First-principles data

formula & space group & method & density of states effective mass for electrons [m₀] & conduction-band effective DOS at 300 K [cm⁻³] & spacing of the two lowest CBs [eV] & hole effective mass [m₀] & hole density-of-states effective mass [m₀] & valence-band effective DOS at 300 K [cm⁻³] \\
\hline
Ag2As3 & C2/m & r2SCAN & 0.82 & 1.9e+19 & 0.47 & 0.68 & 2.5 & 9.8e+19 \\